Calculated properties

| crystal | space group | functional | volume [Å³/atom] |
|---|---|---|---|
| Sc3Ga2N5 | C2/m | PET-OMAD-S+D3(BJ) (machine-learned potential) | 10.3 |